{"formula": "amorphous HfO₂ surface bearing 6.7 OH groups per nm²", "case": "reaction Hf(NMe2)4 → HfC8H24N4(H)* (in which the surface's O-H bond parts, with what it took from the surface in brackets; Hf(NMe2)4 = tetrakis(dimethylamido)hafnium) at a full inhibitor layer of trimethoxy(phenyl)silane (bound by SiPh(OMe)3 + H* → SiC8H11O2* + CH4O; 2.5 per nm²), less one molecule per cell,, 1.19 nm² supercell, gas pressure 10 Pa", "xc": "transition-state theory on HSE06-D3(BJ)//r2SCAN+rVV10", "remark": "not checked against measurements; a product has no bond to the surface, and might desorb; one patch of a glass that a learned potential made; the product can fall back, so it assumes a further step that takes 1 s; the reference layer relaxed to a lower form; with estimated vibrations", "log10(r_net / s⁻¹) per site at 150 °C, competing reactions neglected": -17.4, "log10(r_net / s⁻¹) per site at 250 °C, competing reactions neglected": -18.0, "log10(r_net / s⁻¹) per site at 350 °C, competing reactions neglected": -18.5}